Calculated properties

Compound; Symmetry; System; expt.; Functional; Result
Mg3BN3 (magnesium boron nitride); P4/mmm; -2% (001) biaxial strain; -; r²SCAN; "lowest optical phonon frequency at Γ (imaginary shown as negative) 152.5 cm⁻¹; average κL at 300 K 25.08 W m⁻¹ K⁻¹; in-plane (⊥ c) lattice thermal conductivity at 300 K 28.59 W m⁻¹ K⁻¹; mean phonon thermal conductivity κph at 300 K, excluding phonon-isotope scattering 26.01 W m⁻¹ K⁻¹"
C5 Nb2 Si3; P3m1; -; -; GGA-PBEsol; lowest optical phonon frequency at Γ (imaginary shown as negative) 58.97 cm⁻¹
cubic aluminum arsenide; -; +0.75% (001) biaxial strain; "unstrained AlAs (F-43m): thermal conductivity 84 W/(m K) (bulk, approximate value); unstrained AlAs (zincblende, F-43m): thermal conductivity 0.8 W/(cm K), thermal conductivity 91 W/(m K) (298 K)"; r²SCAN; "lowest optical phonon frequency at Γ (imaginary shown as negative) 354.8 cm⁻¹; average κL at 300 K 101.3 W m⁻¹ K⁻¹; in-plane (⊥ c) lattice thermal conductivity at 300 K 102.1 W m⁻¹ K⁻¹; lattice thermal conductivity parallel to c (300 K) 99.80 W m⁻¹ K⁻¹; mean phonon thermal conductivity κph at 300 K, excluding phonon-isotope scattering 101.3 W m⁻¹ K⁻¹"
As1 Ca2 P1 Sn2; P4mm; -; -; GGA-PBEsol; "lowest optical phonon frequency at Γ (imaginary shown as negative) 36.48 cm⁻¹; phonon-limited in-plane resistivity ρab at 300 K 18.72 μΩ-cm; phonon-induced electrical resistivity in the c direction at 300 K 103.0 μΩ-cm; electron-phonon interaction constant lambda 0.420; average distance an electron travels between collisions at 300 K 9.996 nm"